With HISS, we obtain for Sr2FeNbO6 in C2/m (+1.2% uniaxial strain along [010]) (remark: not the ground state) a theoretical band gap of 3.67 eV. Experimentally, unstrained Sr2FeNbO6 (cubic double perovskite, Fm-3m) has a band gap of 2.06 eV.

With r2SCAN+D3(BJ), we obtain for PtNb2Se6 in C2/m (at 1 GPa) a theoretical band gap of 0.00 eV.

Calculations on hexagonal Ru7Ni in P-6m2, no. 187 (-1.5% biaxial (10-10) strain at constant perpendicular cell length) with DFT (r2SCAN) yield a theoretical band gap of 0.00 eV.

With HSE06+D3, we obtain for triclinic C8H26Al2N4 in P-1, no. 2 (+2% biaxial (001) strain at constant perpendicular cell length) a theoretical band gap of 4.99 eV.

Calculations on monoclinic ordered ScTa0.75Nb0.25O4 in C2, no. 5 with DFT (r2SCAN) yield a theoretical band gap of 3.90 eV.

With hybrid DFT (HSE06), we obtain for rhombohedral ordered Mg0.25Cd0.25Zn0.5O in R3m, no. 160 (under uniaxial strain of +2% in the [0001] direction) a theoretical band gap of 1.89 eV.

Calculations on hexagonal ordered WSe1.5Te0.5 in P-6m2, no. 187 with hybrid DFT (HSE06) yield a theoretical band gap of 1.22 eV.

With DFT (r2SCAN), we obtain for cubic GaWBa2O6 in Fm-3m, no. 225 a theoretical band gap of 0.00 eV.

With PBEsol+DMFT, we obtain for CrWO3 in R-3c a theoretical band gap of 0.00 eV.

Calculations on V2MoO8 in C2/m with hybrid DFT (HSE06) yield a theoretical band gap of 0.78 eV.

Calculations on tetragonal CdPb6S7 in I4/mmm, no. 139 (+1% (001) biaxial strain) with hybrid DFT (HSE06) yield a theoretical band gap of 1.28 eV.

Calculations on Cu2SrSnSe4 in I-42m (at 6 GPa) with TPSSh (remark: doubtful) yield a theoretical band gap of 0.17 eV.